SrIn4Sn in P6/mmm by DFT (r2SCAN) → imaginary part of the interband dielectric function at 0.5 eV 111, imaginary part of the interband dielectric function at 0.75 eV 83, imaginary part of the interband dielectric function at 1 eV 70, imaginary part of the interband dielectric function at 1.25 eV 51, imaginary part of the interband dielectric function at 1.5 eV 38, imaginary part of the interband dielectric function at 2 eV 24
Ni3Zn2Al in P-3m1 by DFT (r2SCAN) → reflectivity (450 nm) 41 %, reflectivity (550 nm) 53 %, reflectivity (633 nm) 56 %, reflectivity (650 nm) 57 %
RbErSeS in R3m by r²SCAN+rVV10 → density of states effective mass for electrons 1.3 m_0, effective conduction band density of states (300 K) 3.8e+19 per cm³, spacing of the two lowest CBs 2.52 eV, hole eff. mass 0.78 m_0, hole DOS mass m_dh 1.6 m_0, effective DOS N_v (T = 300 K) 5.2e+19 per cm³
La2Zn2O5 in Pnma by DFT (r2SCAN) → incompressibility K 122 GPa
ThPd5Cu2 in I4/mmm by DFT (r2SCAN) → imaginary part of the interband dielectric function at 3 eV 15, imaginary part of the interband dielectric function at 5 eV 9.3
Fr2NaPuAt6 in Fm-3m by r²SCAN+rVV10 → Pu 6d electron count per atom (filled states) 2.1, centroid of the occupied Pu 6d PDOS (E_VBM = 0) -3.62 eV, Pu 5f electron count per atom (filled states) 5.3, centroid of the occupied Pu 5f PDOS (E_VBM = 0) -1.03 eV, At 6p electron count per atom (filled states) 5.4, centroid of the occupied At 6p PDOS (E_VBM = 0) -1.83 eV
La3AgSnSe7 in P63 by r²SCAN+rVV10 → hole eff. mass (ab plane) 1.6 m_0, c-axis hole effective mass 0.48 m_0
TlMoF6 in C2/m by r²SCAN+U shifted to the HSE06 gap → computed absorption edge offset above E_g 1.76 eV, threshold energy for direct absorption of 10 per micrometer 5.52 eV, linear absorption coefficient (direct transitions, 589 nm) 0.091 per μm, limiting efficiency of a 0.5-micrometre-thick solar cell based on the direct absorption spectrum 3.3 %
MnCoAl12 in Amm2 by DFT (r2SCAN) → Mn 3d partial density of states at the Fermi level per eV per Mn atom 0.55, Co 3d partial density of states at the Fermi level per eV per Co atom 0.39, Al 3p partial density of states at the Fermi level per eV per Al atom 0.15
K2PdBr2Cl2 in Cmmm by r²SCAN+rVV10 → formation enthalpy -1.49 eV/atom
Rb2Li2SnO4 in C2/m by DFT (r2SCAN) → computed bandgap energy 3.34 eV
Co3GeSi2 in P6/mmm by DFT (r2SCAN) → Co 3d partial density of states at the Fermi level per eV per Co atom 0.36, Ge 4s partial density of states at the Fermi level per eV per Ge atom 0.008, Ge 4p partial density of states at the Fermi level per eV per Ge atom 0.18, Si 3p partial density of states at the Fermi level per eV per Si atom 0.17
TaS2BrCl in P-1 by r²SCAN+rVV10 shifted to the HSE06 gap → refractive index in the long-wavelength limit 2.39, ion-clamped dielectric constant 5.69, index of refraction n for 589 nm light 2.51, Δn(λ → ∞) 0.188, Δn(589 nm) 0.252, threshold energy for direct absorption of 1 per micrometer 2.73 eV
Sc5Ru2 in C2/c by DFT (r2SCAN) → ruthenium electric field gradient (V_zz) 6.37 ×10²¹ V/m², Ru quadrupolar asymmetry parameter η_Q 0.25, absolute value of eQV_zz/h at the ruthenium nucleus 70.8 MHz, highest Ru NQR frequency 21.0 MHz
K2Ag2GeS4 in Fddd by r²SCAN shifted to the HSE06 gap → RI at 589 nm (along a) 2.31, refractive index at 589 nm for light polarized along b 2.28, c-axis refractive index at 589 nm 2.35
CaSnN2 in I-42d by DFT (r2SCAN) → bandgap pressure coefficient α_P 10.3 meV/GPa, computed derivative of the band gap with respect to ln V -0.71 eV, computed direct-gap volume deformation potential a_V -0.71 eV, incompressibility K 69.4 GPa
HfAgAu2 in Fm-3m by DFT (r2SCAN) → absorption cross section per unit volume of a small sphere in water from 400 to 700 nm 29 μm²/μm³, absorption cross section per unit volume of a small sphere in water from 700 to 1350 nm 3.3 μm²/μm³
Hg4Br in C2/m by r²SCAN+rVV10 → wavelength of the reflectance dip 580 nm, R_min at the reflectivity dip 42 %
Sr2Rh4InSn3 in P-4m2 by DFT (r2SCAN) → atomic volume 22.2 Å³ per atom
ZnMnO2 in Pna2_1 by r²SCAN+U → average Zn Bader charge 1.28 e, average Mn Bader charge 1.45 e, average O Bader charge -1.36 e
Pt3Cd2Ga in R-3m by DFT (r2SCAN) → average Pt Bader charge -0.69 e, average Cd Bader charge 0.66 e, average Ga Bader charge 0.74 e
AgCd2InS4 in I-42m by r²SCAN+rVV10 → electron effective mass in the ab plane 0.16 m_0, electron effective mass along the c axis 0.15 m_0
CsNaCdSe2 in I-4m2 by hybrid DFT (HSE06) → computed bandgap energy 2.24 eV
MgSb in Pbca by r²SCAN+rVV10 → energy above the convex hull 48 meV atom⁻¹, cohesive energy 2.67 eV/atom, mass density 4.52 g/cc, ΔH_f (incl. SOC) -0.362 eV/atom
NaNbF6 in R-3 by DFT (r2SCAN) → electron band mass 30.00 m_0
TmSnGe in Cmcm by DFT (r2SCAN) → DOS at E_F 0.39 per eV per atom
Cs3PbNp3S8 in R-3m, 237Np Mössbauer spectrum by r²SCAN+rVV10 → δ_IS (Np, rel. to NpAl2) 5 mm/s
SrCa2PuTe4 in P2/m by hybrid DFT (HSE06) → computed bandgap energy 0.00 eV
GeSe in R-3m by r²SCAN+rVV10 → reflectivity (450 nm) 41 %, reflectivity (550 nm) 43 %, reflectivity (633 nm) 44 %, reflectivity (650 nm) 43 %
La3MgO in Imm2 by r²SCAN+rVV10 → average QTAIM atomic volume of La 31.7 Å3, average QTAIM atomic volume of Mg 34.9 Å3, average QTAIM atomic volume of O 13.5 Å3
NaCu2NbS4 in Ama2 by r²SCAN shifted to the HSE06 gap → RI at 589 nm (along a) 2.45, refractive index at 589 nm for light polarized along b 2.46, c-axis refractive index at 589 nm 2.61
CoAuO2 in P63/mmc by hybrid DFT (HSE06) → computed bandgap energy 1.42 eV